formula, symmetry, system, method, remark, result
trigonal AuAsTe2 (11-20) surface, "P3m1, no. 156", d_slab = 9.4 Å, LDA, doubtful, average DOS within approximately ±0.2 eV of the Fermi level 0.124 states/eV per atom
Sc2YN3, P-3m1, -, GGA-PBEsol, -, cell volume per atom 12.2 A^3/atom
In2Al3As5, Imm2, "(100) surface, 6.2 Å film", PBE0@PBE, -, calculated bandgap 1.55 eV
V2AlC MAX phase, "P63/mmc, no. 194", "Al_V^0, 32-atom supercell, elemental reference states", revTPSS, doubtful: it includes the strain energy of another functional's geometry, defect formation enthalpy ΔH_f 1.50 eV
WIrO6, P4/mmm, "neutral O vacancy (next to 2 Ir), 32-atom cell", r²SCAN, -, average outward relaxation of the first-neighbor shell around the defect 0.176 Å; largest displacement of a host atom 0.176 Å
wurtzite InSb (11-20) surface, "P63mc, no. 186", d_slab = 4.7 Å, GGA-PBE, -, specific surface energy 0.27 J/m2
MnCoAlIn, Imma, -, revPBE, doubtful: it includes the strain energy of another functional's geometry, formation energy referenced to the P4/mmm phases of MnCoAl2 and MnCoIn2 103.1 meV atom⁻¹
orthorhombic TiCoSi4 (010) surface, "Amm2, no. 38", d_slab = 6.9 Å, r²SCAN, -, average DOS within approximately ±0.2 eV of the Fermi level 0.377 states/eV per atom